Simulation summary

Formula & Case & Method & Remark & Bader charge of W (ground state) [e] & Bader charge of W (with the core hole, counting its charge) [e] \\
\hline
bare W(110) surface & surface W atom (bonded to 10 W, and to Ru of the adsorbate; 0.1 Å above the adsorbate-free surface's top heavy atom) beside intact adsorbed RuCp2, θ = 0.88 nm⁻² & r2SCAN on r2SCAN+rVV10 geometries & partly dissociated, with a bond stretched by over 18% & 0.06 & -0.53 \\